Simulation summary

When a silver dopant on a copper site in CuLi5O4 in #12 (1-in-7 replacement) is calculated with PET-OMat-S (machine-learned potential), the substitution energy E_sub is 1.0 eV.
When As substituting for S (next to 4 Cd) in Cd3ZnS2Te2 in Pm (1 in 8) is calculated with DFT-r2SCAN, the substitution energy E_sub is 2.2 eV.
When a copper dopant on a nickel site in Ni2NbSi2 in #139 (1-in-10 replacement) is calculated with DFT (LDA) (remark: doubtful: it includes the strain energy of another functional's geometry), the substitution energy E_sub is 0.8 eV.
When In substituting for Mg (next to 2 Ag, 9 Mg and 3 Rh) in Mg3RhAg in C2/c (1 in 18) is calculated with SOGGA (remark: doubtful: it includes the strain energy of another functional's geometry), the substitution energy E_sub is -0.2 eV.
When Cs substituting for Ba in BaCa2Mg in C2/m (1 in 8) is calculated with r²SCAN+SOC (remark: doubtful: it includes the strain energy of another functional's geometry), the substitution energy E_sub is 1.3 eV.
When a selenium dopant on an oxygen site (site 1 of 9) in alpha-Zn3BPO7 (1-in-28 replacement) is calculated with DFT-PBEsol, the substitution energy E_sub is 3.6 eV.
When a tin dopant on a germanium site in Ni3TiGe2 in #194 (1-in-12 replacement) is calculated with DFT-PBEsol, the substitution energy E_sub is 0.7 eV.
When Pd substituting for Cu (12-fold site) in Cu7Al6 in R-3m (1 in 28) is calculated with PET-OMat-S (machine-learned potential), the substitution energy E_sub is -0.9 eV.
When a nickel dopant on a platinum site in PdPt4CrP in #123 (1-in-16 replacement) is calculated with SevenNet-0 (machine-learned potential), the substitution energy E_sub is -0.2 eV.
We ran AM05 on Sb substituting for Ge (8-fold site) in Ca5Ge3 in I4/mcm (1 in 12) (remark: doubtful: it includes the strain energy of another functional's geometry) and found that its substitution energy E_sub is -1.3 eV.
We ran MS-B86bl on a hafnium dopant on a tantalum site in In2TaTi3 in #123 (1-in-4 replacement) (remark: doubtful: it includes the strain energy of another functional's geometry) and found that its substitution energy E_sub is 0.4 eV.
When La substituting for Ca (next to 3 Ba, 1 Ca and 4 Sr) in Ba2Sr2Ca3 in R-3m (1 in 12) is calculated with OFR2 (remark: doubtful: it includes the strain energy of another functional's geometry), the substitution energy E_sub is 0.5 eV.
We ran DFT-HSE06 on a rhodium dopant on a silicon site in α-diplatinum silicide (1-in-8 replacement) (remark: doubtful: it includes the strain energy of another functional's geometry) and found that its substitution energy E_sub is 4.1 eV.
When a mercury dopant on a gold site in Au2NaK3Sb2 in #6 (1-in-8 replacement) is calculated with r²SCAN+rVV10+SOC (remark: doubtful: it includes the strain energy of another functional's geometry), the substitution energy E_sub is 0.6 eV.
When a bismuth dopant on an arsenic site in InAg2AsTe4 in #82 (1-in-4 replacement) is calculated with DFT (LDA) (remark: doubtful: it includes the strain energy of another functional's geometry), the substitution energy E_sub is -0.5 eV.
We ran DFT-HSE06 on a lead dopant on an indium site (site 1 of 2) in SnIn2CdO6 in #146 (1-in-6 replacement) (remark: doubtful: it includes the strain energy of another functional's geometry) and found that its substitution energy E_sub is 2.9 eV.
When Ga substituting for Ti in Ti2C in I41/amd (1 in 16) is calculated with WC (remark: doubtful: it includes the strain energy of another functional's geometry), the substitution energy E_sub is 2.1 eV.
When a sulfur dopant on a tellurium site in V3Te2 in #139 (1-in-10 replacement) is calculated with vdW-DF-cx (remark: doubtful: it includes the strain energy of another functional's geometry), the substitution energy E_sub is -1.4 eV.
We ran DFT-PBEsol on a germanium dopant on an aluminum site in Al2Fe5Si in #69 (1-in-8 replacement) and found that its substitution energy E_sub is 0.6 eV.
We ran DFT-HSE06 on a silver dopant on a magnesium site in Y3Mg4Sr in #123 (1-in-16 replacement) (remark: doubtful: it includes the strain energy of another functional's geometry) and found that its substitution energy E_sub is -0.3 eV.
We ran DFT-r2SCAN on Se substituting for P in CeRu2P2 in I4/mmm (1 in 10) and found that its substitution energy E_sub is 1.4 eV.
We ran DFT-PBEsol on a tin dopant on an aluminum site in AlGa4As4Sb in #160 (1-in-4 replacement) (remark: doubtful) and found that its substitution energy E_sub is 1.2 eV.
When Hf substituting for Zr (4-fold site) in Zr3TiO8 in Fmm2 (1 in 6) is calculated with SevenNet-l3i5 (machine-learned potential), the substitution energy E_sub is -0.6 eV.
When Hf substituting for Ca in CaAg2Sn in Pmmn (1 in 8) is calculated with DFT-r2SCAN, the substitution energy E_sub is 1.8 eV.
We ran r²SCAN+rVV10 on a bismuth dopant on a selenium site in Zn2CdSSe2 in #119 (1-in-10 replacement) (remark: doubtful: it includes the strain energy of another functional's geometry) and found that its substitution energy E_sub is 3.0 eV.
We ran r²SCAN+rVV10 on an arsenic dopant on a sulfur site (site 2 of 3) in Cd4S3Te in #160 (1-in-12 replacement) and found that its substitution energy E_sub is 2.2 eV.
We ran DFT-r2SCAN on Fe substituting for Bi in Bi2O2Se in I4/mmm (1 in 10) and found that its substitution energy E_sub is 0.7 eV.
We ran DFT-PBEsol on an antimony dopant on a bismuth site in Sr4PBiO in #107 (1-in-5 replacement) and found that its substitution energy E_sub is -0.3 eV.
We ran DFT-PBEsol on a boron dopant on a silicon site (site 3 of 4) in Ge5Si2 in #8 (1-in-12 replacement) (remark: doubtful) and found that its substitution energy E_sub is 0.8 eV.
When a sulfur dopant on a nitrogen site in Zr6NO in #148 (1-in-4 replacement) is calculated with DFT-HSE06, the substitution energy E_sub is 0.7 eV.
When Sb substituting for Mg in Li2CaMgCl6 in R3 (1 in 4) is calculated with r²SCAN+D3(BJ)-ATM, the substitution energy E_sub is 5.5 eV.
We ran N12 on a tantalum dopant on a niobium site (site 1 of 5) in SnZnNb14 in #123 (1-in-28 replacement) (remark: doubtful: it includes the strain energy of another functional's geometry) and found that its substitution energy E_sub is 0.1 eV.